Simulation summary

| Crystal | Case | Functional | Remark | Force acting on the projectile [eV/Å] | Distance between the projectile and the nearest Si atom [angstrom] | Projectile depth below the topmost host atom (negative if above) [angstrom] | Kinetic energy (KE) of the impinging particle [eV] |
|---|---|---|---|---|---|---|---|
| bare silicon (100) with p(2×2) dimer buckling | one impact of a neutral 50 eV Kr atom, normal incidence, impact parameter 1.79 Å to a topmost Si and 0.84 Å to a second Si 1.4 Å below the top, T = 0 K, at maximum force on the projectile | r²SCAN molecular dynamics | one trajectory, not a mean | 25.8 | 1.74 | 0.32 | 30.69 |